First-principles data

Calculations on nickel at the bismuth position in monoclinic Ba2BiTaO6 (1/4 substitution) with optPBE-vdW (remark: doubtful: the moment doesn't fit the electron count, so bands are partly filled on this k-mesh) yield a total magnetization of the cell of 1.889 Bohr magnetons and a largest single-site spin moment (m_max) of 1.564 Bohr magnetons.
Calculations on Au substituting for Ni in inverse spinel NiFe2O4 (space group Imma) (1 in 4) with r²SCAN (remark: doubtful: two programs disagree under PBEsol) yield a total magnetization of the cell of 45 Bohr magnetons.